Computed values

Pd14AgTe (Amm2) by r2SCAN → Fermi-level DOS projected onto Pd 4d orbitals (per eV per Pd atom) 1.19, Fermi-level DOS projected onto Ag 4d orbitals (per eV per Ag atom) 0.088, Fermi-level DOS projected onto Te 5s orbitals (per eV per Te atom) 0.089, Fermi-level DOS projected onto Te 5p orbitals (per eV per Te atom) 0.50
CsBrF (I4/mmm) by r2SCAN+rVV10 → basal-plane hole effective mass 2.1 m0
C6H6NNaO3S (P21/c) by r2SCAN+rVV10 → NN N–H separation 1.01 Å, NN C–H separation 1.08 Å, nearest-neighbour spacing d(C–C) 1.38 Å, NN C–N separation 1.38 Å, NN O–S separation 1.46 Å, NN Na–O separation 2.27 Å
Nb2Co12P7 (P-6) by r2SCAN → Drude plasma energy ħΩ_p 1.06 eV, rms band velocity at the Fermi level 1.10 ×10⁵ m/s, ρ0λ product 55.6 ×10⁻¹⁶ Ω m², min. plasma freq. 0.88 eV, largest principal value of ωp 1.34 eV, product of bulk resistivity and mean free path (ρ0λ) along the optimal axis 31.2 ×10⁻¹⁶ Ω m²
Rh8Pt2Al (C2/m) by r2SCAN → Fermi-level DOS projected onto Rh 4d orbitals (per eV per Rh atom) 1.25, Fermi-level DOS projected onto Pt 5d orbitals (per eV per Pt atom) 0.90, Fermi-level DOS projected onto Al 3p orbitals (per eV per Al atom) 0.12
NbRhSb (F-43m) by r2SCAN → mean atomic volume 19.8 Å^3/atom
CrPd9Sb2 (P4/mmm) by r2SCAN → mean atomic volume 15.8 Å^3/atom
BaNbVO6 (P3) by r2SCAN → NN V–O separation 1.75 Å, NN Nb–O separation 1.87 Å, NN Ba–O separation 2.68 Å
Ba2CuMgNi2F14 (P-1) by r2SCAN+U → mean atomic volume 12.6 Å^3/atom
Mg2Te2O7 (Cm) by r2SCAN (remark: elastically unstable) → elastic stiffness constant C44 -2.3 GPa, elastic stiffness constant C55 47.3 GPa, elastic stiffness constant C66 33.0 GPa, elastic stiffness constant C15 2.9 GPa, elastic stiffness constant C25 15.0 GPa, elastic stiffness constant C35 -2.2 GPa
Ca2ZnFeSi4O12 (C2) by r2SCAN+U shifted to the HSE06 gap → photon energy at which the direct absorption coefficient reaches 1 μm⁻¹ 5.55 eV, theoretical optical absorption onset relative to Eg 2.01 eV, photon energy at which the direct absorption coefficient reaches 10 μm⁻¹ 6.78 eV, α at 589 nm (direct transitions only) 0.00 per μm, photovoltaic efficiency limit of a 0.5 μm film from direct optical transitions 0.0 %
La3Mg2Zn7 (R-3m) by r2SCAN → perceptual lightness L* 82, a* value -2, b* 2, C* value in CIELAB color space 3
KLiMnI4 (I-4) by r2SCAN+U+rVV10 → Vzz at the I nucleus 20.2 ×10²¹ V/m², I quadrupolar asymmetry parameter ηQ 0.17, I quadrupolar coupling magnitude 336 MHz, highest-frequency I NQR line 100 MHz
Cs4AtBr3 (Cmmm) by r2SCAN + SOC → valence-band spin-splitting energy 0.00 meV, linear spin-splitting coefficient for holes 0.00 eV Å, spin splitting of the conduction band 0.00 meV, conduction-band spin-splitting coefficient α 0.00 eV Å
C12H12CdO6 (C2221) by r2SCAN+rVV10 → convex hull distance ΔE_hull 153 meV per atom, cohesive energy (E_coh) 4.96 eV per atom, density ρ 2.06 g/cc
Pb8Zr5Ti3O24 (Pm) by r2SCAN → theoretical band-gap energy 2.95 eV
C26H26BrN3O3 (P1) by r2SCAN+rVV10 → E_f -0.10 eV per atom
Ba3Mg8Zn3 (Immm) by r2SCAN → Fermi-level DOS projected onto Ba 5d orbitals (per eV per Ba atom) 1.11, Fermi-level DOS projected onto Zn 3d orbitals (per eV per Zn atom) 0.003
Ca2PdZn6 (P-3m1) by r2SCAN → Vzz at the Ca nucleus 0.69 ×10²¹ V/m², Ca quadrupolar asymmetry parameter ηQ 0.00, Ca quadrupolar coupling magnitude 0.685 MHz, highest-frequency Ca NQR line 0.147 MHz, Vzz at the Pd nucleus -0.33 ×10²¹ V/m², Pd quadrupolar asymmetry parameter ηQ 0.00
BaLaSb2S6 (P21/c) by r2SCAN+rVV10 → Vzz at the Ba nucleus 8.18 ×10²¹ V/m², Ba quadrupolar asymmetry parameter ηQ 0.49, Ba quadrupolar coupling magnitude 46.7 MHz, highest-frequency Ba NQR line 24.3 MHz, Vzz at the La nucleus -6.81 ×10²¹ V/m², La quadrupolar asymmetry parameter ηQ 0.76
InCrTe3 (P21/m) by r2SCAN+rVV10 → Fermi-level DOS projected onto In 5s orbitals (per eV per In atom) 0.13, Fermi-level DOS projected onto In 5p orbitals (per eV per In atom) 0.063, Fermi-level DOS projected onto Cr 3d orbitals (per eV per Cr atom) 0.10, Fermi-level DOS projected onto Te 5s orbitals (per eV per Te atom) 0.003, Fermi-level DOS projected onto Te 5p orbitals (per eV per Te atom) 0.15
Li2NpGeSe4 (P2/m) by r2SCAN → convex hull distance ΔE_hull 69 meV per atom, cohesive energy (E_coh) 3.88 eV per atom, density ρ 5.82 g/cc, spin-orbit-corrected formation energy per atom -1.189 eV per atom
Tb2Os3Si5 (P4/mnc) by r2SCAN → 5d orbital population per Tb atom (occupied states) 2.4, DOS-weighted average of E − EF over occupied Tb 5d states -3.12 eV, 5d orbital population per Os atom (occupied states) 7.2, DOS-weighted average of E − EF over occupied Os 5d states -3.22 eV, 3p orbital population per Si atom (occupied states) 2.7, DOS-weighted average of E − EF over occupied Si 3p states -4.30 eV
Sr2CoO4 (Cmce) by r2SCAN + SOC → anisotropy constant K 0.0044 MJ/m³, anisotropy energy E_ani 0.0025 meV per magnetic atom, spin-only saturation magnetization μ₀M_s 0.38 T
Sc3InC2 (P63/mmc) by r2SCAN → electronic density of states at the Fermi level N(EF) 0.27 per eV per atom
SrIn2Ga (Amm2) by r2SCAN → electronic density of states at the Fermi level N(EF) 0.33 per eV per atom
Mg2Ir2Si (C2/c) by r2SCAN → reflectance (λ = 450 nm) 44 %, reflectance (λ = 550 nm) 43 %, reflectance (λ = 633 nm) 44 %, reflectance (λ = 650 nm) 44 %
Mg4Mo3O12 (Pnma) by r2SCAN+U → NN Mo–O separation 1.76 Å, NN Mg–O separation 2.00 Å
ZrCuAl (Imm2) by r2SCAN → bare Drude plasma energy 3.63 eV, lowest unscreened intraband plasma energy over electric-field directions 2.93 eV, energy of the lowest-lying plasmon 15.33 eV, total solar absorptance of an opaque surface 47 %, visible light transmission (VLT) through a 10 nm film 31 %, hyperbolic bandwidth 0.00 eV
Mg2CoAuN (P4/mmm) by r2SCAN → mean atomic volume 13.7 Å^3/atom
MgTi2Pd4Zn (R-3m) by r2SCAN → Vzz at the Mg nucleus -0.06 ×10²¹ V/m², Mg quadrupolar asymmetry parameter ηQ 0.00, Mg quadrupolar coupling magnitude 0.313 MHz, highest-frequency Mg NQR line 0.094 MHz, Vzz at the Ti nucleus 0.25 ×10²¹ V/m², Ti quadrupolar asymmetry parameter ηQ 0.00
Na6CuF8 (I4/mmm) by r2SCAN+U → net magnetization 0.07 μ_B/atom